Simulation summary

Task: estimate the DFT-r2SCAN result for Re substituting for W (site 1 of 2) in W2MoCrC4 [Pmm2] (25% Re).
Answer: unit-cell parameter a 2.872 Å, unit-cell parameter b 5.555 Å, lattice constant c 4.955 Å, mean distance between the dopant and its 6 nearest neighbours 2.182 Å and ΔV_atom/V_atom -0.724 %

Task: estimate the DFT-PBEsol result for boron substituting for carbon (B_C) in ordered Ta0.5Nb0.5C [R-3m, no. 166] (1 of 14 replaced).
Answer: unit-cell parameter a 3.150 Å, lattice constant c 15.44 Å, mean distance between the dopant and its 6 nearest neighbours 2.246 Å and ΔV_atom/V_atom 0.565 %